1. Mn2Ni4Zn3 (#12), (001) facet, film thickness 14.7 Å: HSE06 hybrid DFT D(E) averaged from about 0.2 eV below to about 0.2 eV above E_F 0.343 states/eV per atom, spin polarization near E_F -28.39 %, maximum site-projected spin moment 4.022 μ_B
2. NbRh (#11), (001) facet, film thickness 9.7 Å: GAM D(E) averaged from about 0.2 eV below to about 0.2 eV above E_F 0.922 states/eV per atom
3. CaMg2Cu2 (Cmc21), (010) surface, 9.0 Å film: HSE06 hybrid DFT (remark: doubtful) D(E) averaged from about 0.2 eV below to about 0.2 eV above E_F 0.440 states/eV per atom
4. VMo6 (R-3m), (10-11) surface, 11.2 Å film: r2SCAN meta-GGA D(E) averaged from about 0.2 eV below to about 0.2 eV above E_F 0.617 states/eV per atom
5. kotulskite (palladium monotelluride), (11-20) facet, film thickness 10.4 Å: vdW-DF3-opt1 D(E) averaged from about 0.2 eV below to about 0.2 eV above E_F 0.615 states/eV per atom
6. VCoNi2Si5 (#44): TM D(E) averaged from about 0.2 eV below to about 0.2 eV above E_F 0.393 states/eV per atom
7. ZrAgAl, (001) film, about 11 Å thick (on the ordered crystal's own axes), with Hg for the outermost Ag: optB86b-vdW D(E) averaged from about 0.2 eV below to about 0.2 eV above E_F 0.575 states/eV per atom
8. TaH2, (111) film, about 10 Å thick: MS-B86bl (remark: doubtful: the average over energy may be far from the value at the Fermi level itself, and can even change the other way) D(E) averaged from about 0.2 eV below to about 0.2 eV above E_F 0.446 states/eV per atom
9. Ce2Ni2Sn (#71): r2SCAN meta-GGA D(E) averaged from about 0.2 eV below to about 0.2 eV above E_F 1.822 states/eV per atom, spin polarization near E_F 56.77 %, maximum site-projected spin moment 0.476 μ_B
10. TiPd4 (#87), (001) facet, film thickness 7.7 Å: BLYP D(E) averaged from about 0.2 eV below to about 0.2 eV above E_F 0.792 states/eV per atom
11. RbO2 (C2/c): r2SCAN-L D(E) averaged from about 0.2 eV below to about 0.2 eV above E_F 1.763 states/eV per atom
12. Sc2FeSi2 (#12), (010) facet, film thickness 7.9 Å: GGA-PBEsol D(E) averaged from about 0.2 eV below to about 0.2 eV above E_F 0.846 states/eV per atom, spin polarization near E_F -0.25 %, maximum site-projected spin moment 1.400 μ_B
13. Ca7Pd2Au2 (#44), (010) facet, film thickness 15.2 Å: GAM D(E) averaged from about 0.2 eV below to about 0.2 eV above E_F 0.624 states/eV per atom
14. La2NiAgZn (#11), (010) facet, film thickness 9.0 Å: HSE06 hybrid DFT D(E) averaged from about 0.2 eV below to about 0.2 eV above E_F 0.578 states/eV per atom
15. SrPd2Si2 (#139): r2SCAN+SOC D(E) averaged from about 0.2 eV below to about 0.2 eV above E_F 0.540 states/eV per atom
16. Ba2Ca3Ag2 (C2/m), (110) surface, 8.4 Å film: optB86b-vdW D(E) averaged from about 0.2 eV below to about 0.2 eV above E_F 1.000 states/eV per atom
17. Y3Al (#221), (111) facet, film thickness 10.9 Å: r2SCAN+SOC D(E) averaged from about 0.2 eV below to about 0.2 eV above E_F 1.283 states/eV per atom
18. HfNbTi2C4 (#8), (010) facet, film thickness 6.3 Å: HSE06 hybrid DFT D(E) averaged from about 0.2 eV below to about 0.2 eV above E_F 0.362 states/eV per atom
19. Cr2NiB2 (#71), (100) facet, film thickness 10.6 Å: HISS D(E) averaged from about 0.2 eV below to about 0.2 eV above E_F 0.254 states/eV per atom
20. BaMgAg (Pnma), (001) surface, 9.0 Å film: GGA-PBEsol (remark: doubtful) D(E) averaged from about 0.2 eV below to about 0.2 eV above E_F 0.787 states/eV per atom
21. D1a WNi4, (101) facet, film thickness 9.0 Å: r2SCAN meta-GGA D(E) averaged from about 0.2 eV below to about 0.2 eV above E_F 0.866 states/eV per atom
22. Sc4SiPS2 (#119), (100) facet, film thickness 5.2 Å: r2SCAN+rVV10 (remark: doubtful) D(E) averaged from about 0.2 eV below to about 0.2 eV above E_F 0.406 states/eV per atom
23. HfRhGe (P-62m), (10-10) surface, 22.7 Å film: r2SCAN meta-GGA D(E) averaged from about 0.2 eV below to about 0.2 eV above E_F 0.572 states/eV per atom
24. Co3Pd3Ni (R3m), (11-20) surface, 6.5 Å film: vdW-DF2 D(E) averaged from about 0.2 eV below to about 0.2 eV above E_F 1.244 states/eV per atom, spin polarization near E_F -69.84 %, maximum site-projected spin moment 1.984 μ_B